Formula	Space group	System	Method	Result
ordered Ga0.2Al0.8As	I-4m2	+1% uniaxial strain along [110]	PET-OMAD-S (machine-learned potential)	E(ε) − E(0) 0.494 meV/atom; σ (uniaxial, tension positive) 0.685 GPa
AuSnBi	I4mm	-	rVV10	volume per atom 26.6 Å³ per atom